Calculations on Mg2Cd2SSeTe2 (Pmm2) (-0.5% biaxial strain in the (001) plane) with DFT (PBE) (remark: doubtful) yield a directionally averaged hole effective mass (harmonic mean) of 0.314 m_e.

Calculations on the lanthanum bismuth aluminum oxide LaBiAl₂O₆ (R32) (under +1.12% shear between [11̄00] and [0001]) with WC (remark: doubtful: the cells may differ in a second way, such as a distortion that only some of them made, so their differences needn't come from the stated change) yield a directionally averaged hole effective mass (harmonic mean) of 1.311 m_e, an E_strain of 0.198 meV per atom and a stress in shear of 0.894 GPa.

Calculations on HfSnSi₂O₈ (Immm) with DFT (PBEsol) yield a directionally averaged hole effective mass (harmonic mean) of 1.543 m_e, a polycrystalline shear modulus in the Voigt-Reuss-Hill approximation of 131.3 GPa, a Young's modulus E in the Hill approximation of 335.0 GPa, a polycrystalline Poisson's ratio ν (Hill average) of 0.276 and an aggregate compressional wave velocity VP of 7.992 km s⁻¹.

With r2SCAN+rVV10, we obtain for Sc₃PO₇ (R3m) a directionally averaged hole effective mass (harmonic mean) of 2.886 m_e.